{"formula": "low-density a-InGaZnO4 (ρ = 5.53 g/cm³)", "case": "In atom (bonded to 5 O; 2.59 Å from the defect) at interstitial H (charge -1; as a hydroxyl; nearest metals In at 2.6 Å, Ga at 2.6 Å, Ga at 3.1 Å, In at 3.3 Å and Ga at 3.4 Å)", "xc": "DFT (r2SCAN)", "remark": "such values missed their lab check, which had only other elements; a learned potential made the glass; metals trap two of the electrons, and in HSE06 such forms are almost never as stable as charge +1", "¹¹⁵In NQCC (C_Q) [MHz]": -274, "asymmetry parameter η of the electric field gradient tensor": 0.54}